DFT results

At the PBEsol on HSE06 geometries level, Ca on Ga's site next to Fe on Ga's site in β-Ga2O3 in C2/m (charge -1, spin 5/2, on the Ga site with 6 O at a mean 2.00 Å and the Ga site with 6 O at a mean 2.00 Å, about C1 symmetry, nucleus: O with 3 Ga at 1.85 to 2.11 Å and 1 Fe at 2.08 Å, 2.08 Å from the atom with the most spin) shows an isotropic hyperfine interaction with the oxygen-17 nucleus of -9.89 MHz, an electron–nuclear dipolar coupling constant T for ¹⁷O (A∥ = A_iso + 2T) of -3.06 MHz, a C_Q(¹⁷O) of -2.82 MHz and a Voronoi spin population of the atom of 0.097 electrons.
At the r2SCAN+rVV10//rev-vdW-DF2 level, I-precovered Mo(110) (5.3 I per nm²) with adsorbed N₂H₄ (supercell area of 1.12 nm²) (remark: the same calculation in rev-vdW-DF2 missed its lab check on clean surfaces) shows an E_ad (negative = bound) of -1.44 eV and a ΔE_ads relative to the clean surface (positive = weaker adsorption) of 0.44 eV.
At the r²SCAN level, a boron atom occupying an oxygen lattice site in Aurivillius-phase strontium bismuth tantalum oxide in Cmc2₁ (Wyckoff 8b site, 1-fold coordinated by Ta, mean neighbour distance 1.89 Å) shows a B–O nearest-neighbour bond length for charge +5 of 1.35 Å, a magnitude of the B displacement from its lattice site for defect charge +5 of 1.83 Å, a B–Ta nearest-neighbour bond length for charge -3 of 2.13 Å and a magnitude of the B displacement from its lattice site for defect charge -3 of 0.61 Å.
At the r2SCAN molecular dynamics level, the recoil ejection of AlF from the surface of rearranged form of amorphous Al2O3 with F, then modified (O replaced by 2 F: 0.9 per nm²) (27.5 eV recoil along the outward surface normal applied to AlF as a unit, bridging ligands included, 3 Al-O, 1 Al-F and 1 F-Al surface bonds, Al 3.95 Å beneath the topmost atom, 1.11 nm² supercell, T = 0 K, single MD trajectory) (remark: a learned potential made the glass) shows a normal translational energy of AlF at t = 5.09 fs of 24.77 eV, a normal translational energy of AlF at t = 10.61 fs of 18.89 eV, a normal translational energy of AlF at t = 16.87 fs of 12.31 eV, a normal translational energy of AlF at t = 23.86 fs of 8.23 eV, a normal translational energy of AlF at t = 33.2 fs of 5.97 eV and a normal translational energy of AlF at t = 43.93 fs of 4.79 eV.
At the LC-ωPBE-D3(BJ)/SMD//B3LYP-D4 level, OH⁻ attack on SiH(GeH₃)F–H (molecular model of SiGe) in water with rupture of the Si–H bond (explicit solvation by 3 further H2O, 1 mol dm⁻³ etchant, by an associative mechanism) (remark: this method missed its lab check; rough, as its top isn't a saddle) shows a Gibbs free energy barrier at 25 °C (largest rise from the reactants or any preceding minimum) of 44.7 kJ/mol and a log10 of the pseudo-first-order Eyring rate constant per bond in s⁻¹ at 25 °C and 1 mol/L etchant of 5.0.
According to HSE06 ΔSCF on r2SCAN+rVV10 geometries, a C atom (bonded to H and 2 C; one of 2 alike) of intact adsorbed thiophene on bare monoclinic HfO2(-111) (coverage 0.76 per nm²) (remark: its lab check passed, but had no case like this) has a C 1s BE (vs. E_vac of the adsorbate-free surface, one-point calibration to experiment) of 290.36 eV.
At the r2SCAN+rVV10 level, a normal As–As bond in the vicinity of the In₀.₅Ga₀.₅As(001)/Al₂O₃ interface (In₀.₅Ga₀.₅As with As termination) (1.2 Å into the In0.5Ga0.5As from interface 2, the lower As-terminated (001) face of In0.5Ga0.5As against Al2O3, total charge 0, reaction: among the atoms of As-As + HF, a step that breaks As-H, As-As and Al-F and forms As-As, As-H, Al-O, Al-F, O-Al and Al-F) (remark: one path at one site in one model; a more direct path may be much lower; not checked against measurements) shows a ΔE‡ (forward) of 1.18 eV and an E_a,rev of 2.14 eV.
At the harmonic transition-state theory on r2SCAN+rVV10//rev-vdW-DF2 level, the reaction HCOOH* → HCOO* + H* on Ru(10-15) precovered with 1.8 PhEt per nm² (1.69 nm² cell, PhEt: ethylbenzene) (remark: the same calculation in rev-vdW-DF2 missed its lab check on clean surfaces' barriers; any barrier to entering the layer is left out) shows a log10 of the reactive sticking coefficient at 300 °C, neglecting site blocking by the layer of 0.0.
At the RPBE//rev-vdW-DF2 level, the reaction TaBr₅* → TaBr₄* + Br* on Si-terminated TaSi₂(101̄2) precovered with 6.5 Br per nm² (supercell area of 1.53 nm²) (remark: only an estimate, as no saddle converged; the reactant is unbound in this method, so this means little) shows a forward barrier E_a,fwd, referenced to the adsorbed reactant of 1.60 eV.
According to r²SCAN, monoclinic (P21/c) Hf0.5Zr0.5O2 with Si on 3.12% of the cation sites and Ce on 3.12% of the cation sites (stress-free, one quasi-random Hf15Zr15SiCeO64 cell) (remark: not checked against measurements) has a smallest pseudocubic lattice constant of 5.162 Å, an intermediate pseudo-cubic cell parameter of 5.177 Å and a longest pseudocubic lattice constant of 5.357 Å.
According to HSE06 on r2SCAN geometries, an In atom (bonded to 6 O; 3.62 Å from the defect) (the higher in coupling of 2 such) at interstitial H (charge -1; as H on metal; nearest metals Ga at 1.7 Å, In at 1.9 Å, In at 2.3 Å, Zn at 3.2 Å and Ga at 3.5 Å) in amorphous phase of In-Ga-Zn-O with 3:1:2 cation stoichiometry (remark: such values missed their lab check, which had only other elements; a learned potential made the glass; usually not the lowest form at this charge) has a ¹¹⁵In quadrupolar coupling constant C_Q of -135 MHz.
According to rev-vdW-DF2, the surface reaction SiH₃CH₃_ad → SiH₂CH₃_ad + H_ad on Si-terminated MoSi₂(112) (tetragonal phase) in the presence of 6.5 coadsorbed Br per nm² (supercell area of 1.24 nm²) (remark: this method missed its lab check on clean surfaces' barriers; the layer has a lower arrangement that the search missed; the surface itself rearranges; the layer rearranges into a higher form than its reference, and a lower one may exist) has a TS energy vs. gas-phase reactant of 0.89 eV.
According to PBEsol on HSE06 geometries, a lanthanum atom occupying a zirconium lattice site next to a tantalum atom occupying a zirconium lattice site in monoclinic zirconium(IV) oxide in P2₁/c (defect charge -1, electron spin 1/2, point symmetry ~C1) has a combined contribution of all lanthanum atoms to the net spin magnetisation of 0.00 electrons, a combined contribution of all oxygen atoms to the net spin magnetisation of 0.29 electrons, a combined contribution of all tantalum atoms to the net spin magnetisation of 0.47 electrons and a combined contribution of all zirconium atoms to the net spin magnetisation of 0.24 electrons.
According to r2SCAN on r2SCAN+rVV10 geometries, a free-standing (101) film of 6 cation layers cut from tetragonal (P42/nmc) ZrO2 (indexed on a 3.6 × 3.6 × 5.2 Å cell, bare, doped with 1 Y for Zr and 1 interstitial H per 45 Å² cell, dopants in the outermost cation layer) (remark: the same calculation in r2SCAN+rVV10 missed its lab check; the doped film is only metastable with the dopants in the middle) has a segregation energy relative to the middle of the film (negative = favorable) of -1.912 eV per Y.
At the r²SCAN level, an O atom (bonded to 3 Ga; 3.23 Å from the defect) at an O vacancy holding one H (charge +1; as H on metal; the missing O was bonded to 1 In and 2 Ga; nearest metals Ga at 1.9 Å, Ga at 2.1 Å, In at 2.2 Å, Ga at 3.6 Å and Ga at 3.6 Å) in In-Ga-O in the amorphous phase (In:Ga at. ratio 1:5) (remark: not checked against measurements; a learned potential made the glass; without the cell's charged background, about 0.2 eV higher per unit of positive charge; with the core hole its sign may differ) shows an O 1s binding energy shift in the initial-state approximation, relative to the O mean in the pristine film of 0.58 eV and an O 1s binding energy shift in the initial-state approximation, relative to the same atom without the defect of 0.17 eV.
According to r2SCAN ΔSCF on r2SCAN+rVV10 geometries, a C atom (bonded to 3 H and Ga; C-Ga 2.01 Å; one of 2 alike) of intact adsorbed GaMe3 on clean GaAs(110) surface (areal coverage of 0.74 per square nanometer) (remark: not checked against measurements; at best metastable, as a reacted form is lower) has a C 1s binding energy shift with respect to C bound to 3 H and one Ga in gaseous trimethylgallium of -1.45 eV, an initial-state component of the C 1s core-level binding energy shift, referenced to C bonded to 3 H and Ga in isolated gas-phase GaMe3 of 0.63 eV and a C 1s CLS final-state contribution (ref. C bonded to 3 H and Ga, gaseous TMGa) of -2.08 eV.
According to transition-state theory on r2SCAN+rVV10, the reaction Si-C + CH3OH → Si-OCH3 + H-C of one molecule with one Si-C bond in hydrogenated amorphous silicon carbide (SiC:H) with 42% H (modelled as Si40C44H60) (at one 1.89 Å bond picked for a low product, with the attacked Si bonded to 4 C, and the leaving C to 1 H and 3 Si at angles of 84°, 113° and 116° to the bond) (remark: not checked against measurements; the glass is a bond-switching model; may be several orders of magnitude too high; no tunnelling or back reaction) has an intrinsic rate constant at 25 °C with the molecule in place at the bond (log10 of the value in s⁻¹) of -16.1 and a log10 of the rate in s⁻¹, normalized per bond, at the equilibrium gas loading for 1 bar and 25 °C of -25.9.
According to r2SCAN+rVV10, tungsten (100) surface, bare before adsorption, with 5.0 × 10¹⁴ F atoms/cm² adsorbed (0.80 nm² supercell) (remark: from a provisional projection; r2SCAN+rVV10's magnetism here may be an artefact) has a F-W ICOHP (avg.), added F attached to 1 W of -6.18 eV and a mean fluorine–tungsten bond order (ICOBI) for added fluorine bound to 1 W of 0.69.
According to r2SCAN+rVV10, the reaction Cl(g) + H* → HCl(g) (abstraction by a radical) at a surface C atom on H-terminated C(001)-2×1 diamond (1.01 nm² supercell) (remark: this method missed its lab check on barriers; no saddle was found) has a transition-state energy relative to the adsorbed state of 0.86 eV.
According to harmonic transition-state theory on optB88-vdW//rev-vdW-DF2, the reaction CH3C(CH2)CH2* → tmm* + H* on Al/Cu-terminated η2-CuAl(001) (axes b < c < a) (tmm: trimethylenemethane) (remark: the same calculation in rev-vdW-DF2 missed its lab check on barriers; the barrier may be too low, as DFT didn't follow the whole path) has a 200 °C forward rate constant, log10(k/s⁻¹) of 4.6, a 300 °C forward rate constant, log10(k/s⁻¹) of 6.0, a 400 °C forward rate constant, log10(k/s⁻¹) of 6.9 and a log10 of the reverse reaction rate per site in s⁻¹ at unit coverages and 300 °C of 2.5.
At the LDA level, perovskite NaTaO3 ((110) film at -2% biaxial strain, space group Pnma, pseudocubic axes a ≤ b, single domain at 0 K and fixed strain) (remark: the same calculation in r2SCAN+rVV10 missed its lab check; the soft mode is very sensitive to the pseudopotentials) shows a lowest principal static k-value of 54.2, a middle eigenvalue of the static dielectric tensor of 86.5 and a max. principal static k-value of 137.
At the HSE06 on r2SCAN geometries level, a Zn atom (bonded to 4 O; 2.74 Å from the defect) at interstitial H (charge -1; as H on metal; nearest metals In at 1.8 Å, Ga at 2.2 Å, Zn at 2.6 Å, Zn at 2.7 Å and Ga at 2.9 Å) in amorphous phase of In-Ga-Zn-O with 5:1:6 cation stoichiometry (remark: such values missed their lab check; a learned potential made the glass; usually not the lowest form at this charge) shows a ⁶⁷Zn quadrupole coupling constant (C_Q) of -26.0 MHz.
According to r2SCAN+rVV10//rev-vdW-DF2, CH3F adsorbed on Si/Ti-terminated Ti5Si3(0001) (remark: the same calculation in rev-vdW-DF2 missed its lab check; run without spin, with rev-vdW-DF2's change with spin added; the program warned about an electronic state) has an E_ad (negative = bound) of -0.69 eV and an energy of formation from CH₄(g), HF(g) and H₂(g) of 0.51 eV.
According to GGA-PBEsol, randomly placed Nb atoms on Rh sites in elemental rhodium (Rh) in Fm3̄m (defect-to-lattice-site ratio 2.9:100) has a smallest nearest-neighbour separation between niobium atoms of 2.90 Å, a d_min(Nb–Rh) of 2.58 Å and a smallest nearest-neighbour separation between rhodium atoms of 2.61 Å.